formula & space group & functional & formation enthalpy [eV atom⁻¹] \\
\hline
Hf$_{5}$Fe$_{2}$Cu & Cmcm & r2SCAN meta-GGA & -0.03 \\
Ge3S5 & P21 & r²SCAN+rVV10 & -0.30 \\
Sn2GeSi & P2/m & r2SCAN meta-GGA & 0.09 \\
BiTeS$_{4}$ & P1 & r²SCAN+rVV10 & -0.14 \\
CaCr$_{2}$Bi$_{2}$ & P2$_{1}$/m & r2SCAN meta-GGA & -0.29 \\
In$_{4}$AlN$_{5}$ & Pna2$_{1}$ & r2SCAN meta-GGA & -0.39 \\
Sr3AgOsO6 & R-3c & r2SCAN meta-GGA & -2.18 \\
LuGaO & C2/c & r2SCAN meta-GGA & -2.30 \\
In5AlO4 & P4/nmm & r2SCAN meta-GGA & -1.43 \\
ZrNbWN$_{5}$ & Cmc2$_{1}$ & r2SCAN meta-GGA & -1.06 \\
NASICON-type Li$_{3}$Fe$_{2}$(PO$_{4}$)$_{3}$ & - & r²SCAN+U & -2.38 \\
Fe2(O2)(P2O7) & C2/c & r²SCAN+U & -1.90 \\